DFT results

Formula; Space group; Case; Functional; Remark; Surface energy [J/m2]
monoclinic Pt5Cu (110); C2/m; 5.3 Å slab; WC; doubtful: it includes the strain energy of another functional's geometry; 2.37
tetragonal ScHfP2 (110); I41/amd; 7.4 Å slab; HISS; doubtful: it includes the strain energy of another functional's geometry; 1.79
monoclinic scandium niobate (ScNbO4); C2/c; (010)-oriented surface, 15.7 Å slab; HISS; doubtful: it includes the strain energy of another functional's geometry; 1.23
HfPtGe; Pnma; (001) surface, 11.5 Å film; WC; doubtful: it includes the strain energy of another functional's geometry; 2.36
hexagonal MgNi (10-10); P63/mmc; 8.6 Å slab; r2SCAN+rVV10; doubtful: it includes the strain energy of another functional's geometry; 1.71
triclinic CrAu8Ag2 (100); P-1; 9.8 Å slab; DFT (PBEsol); not the ground state; 1.25
cubic MgZrPdAg (110); F-43m; 4.6 Å slab; EAM (force field); -; 1.19
trigonal RbGeVCl6 (11-20); P312; 13.0 Å slab; DFT (LDA); doubtful: it includes the strain energy of another functional's geometry; 0.32
orthorhombic barium chromate (BaCrO4); Cmcm; (001)-oriented surface, 4.0 Å slab; DFT (PBEsol); -; 0.26
tetragonal Mn2FePdNi2 (110); P4mm; 7.7 Å slab; DFT (PBEsol); -; 2.09
rhombohedral LaFe (11-20); R-3m; 7.9 Å slab; DFT (PBEsol); -; 1.23
tetragonal Hf2CrIn (110); P4/mmm; 6.9 Å slab; hybrid DFT (HSE06); doubtful: it includes the strain energy of another functional's geometry; 1.42
Fe2Pt; I41/amd; (001) surface, 22.6 Å film; DFT (r2SCAN); -; 2.02
tetragonal SnHg3Se4 (100); I-42m; 15.7 Å slab; DFT (r2SCAN); -; 0.24
tetragonal TiNb (101); P4/nmm; 11.6 Å slab; PET-OMat-S (machine-learned potential); -; 1.81
tetragonal Pd4Au3Al (100); I4/mmm; 10.2 Å slab; r2SCAN+D3(BJ); doubtful: it includes the strain energy of another functional's geometry; 1.81
K2LaReN4; I-4; (100) surface, 12.1 Å film; DFT (r2SCAN); -; 0.28
monoclinic cesium tetrafluoroarsenate(III) (CsAsF4); C2; (100)-oriented surface, 15.2 Å slab; DFT (PBEsol); -; 0.08
trigonal NbW2AlN4 (11-20); P3m1; 6.0 Å slab; r2SCAN+SOC; doubtful: it includes the strain energy of another functional's geometry; 1.43
MgBeZn2Te4; P3m1; (11-20) surface, 8.5 Å film; r2SCAN+SOC; doubtful: it includes the strain energy of another functional's geometry; 0.25
hexagonal Ca6NiAs2 (10-10); P-62m; 20.4 Å slab; PET-OMat-S (machine-learned potential); -; 0.35
triclinic Ta3W2Mo2 (010); P-1; 11.9 Å slab; DFT (PBEsol); doubtful: a label or description may not fit the structure that was computed; 3.54
monoclinic CoNi4Al5 (100); C2/m; 11.7 Å slab; r2SCAN+rVV10; -; 2.38
CoCu8; I4/mmm; (001) surface, 3.6 Å film; DFT (r2SCAN); -; 1.78
rhombohedral BaCaIrGa (11-20); R3m; 6.5 Å slab; DFT (r2SCAN); -; 0.70
monoclinic Na2US3 (010); C2/m; 5.9 Å slab; MACE-MPA-0 (machine-learned potential); -; 0.96
SrLa2; P-3m1; (10-11) surface, 9.3 Å film; vdW-DF-C09; -; 0.97
tetragonal IrCoGe2 (110); P4/mmm; 6.2 Å slab; vdW-DF2; doubtful: it includes the strain energy of another functional's geometry; -0.11
HfWN; P3m1; (11-20) surface, 6.2 Å film; HSE12s+SOC; doubtful: it includes the strain energy of another functional's geometry; 2.47
orthorhombic UPt (001); Cmcm; 7.9 Å slab; BEEF-vdW; doubtful: it includes the strain energy of another functional's geometry; 1.32
tetragonal Y3PdAg2 (110); P4/mmm; 5.0 Å slab; r2SCAN+SOC; -; 1.04
CoNi2Cu; R-3m; (11-20) surface, 6.2 Å film; EAM (force field); -; 2.01